Computed values

| crystal | symmetry | case | functional | result | lab value |
|---|---|---|---|---|---|
| Ta2BP | No. 166 | neutral point defect C_i, 28-atom host supercell, chemical potentials taken from the elemental phases | MACE-MPA-0 (machine-learned potential) | E_f 2.37 eV | - |
| Al4SnO8 | C2/m | neutral Al vacancy (4-fold site), 26-atom cell | revPBE | calculated maximum bandgap in the neighbourhood of the Fermi energy 3.365 eV; calculated HOMO-LUMO gap 0.000 eV | - |
| (001)-oriented AuInSn surface | No. 12 | 11.6 Å slab | DFT (LDA) | DOS within ~0.2 eV of EF 0.454 states/eV per atom | - |
| tetragonal AgGaS2 | - | - | DFT (r2SCAN) | formation energy from the elements -0.65 eV/atom | formation enthalpy = -0.7846 eV/atom (298 K, EMF) |